formula; symmetry; case; functional; average nearest-neighbour interatomic distance [Å]; average Fe-site bond length (8 nearest neighbors) [Å]
Nb3Fe; Fm-3m; on the lattice of Nb3Ru; DFT-r2SCAN; 2.785; 2.785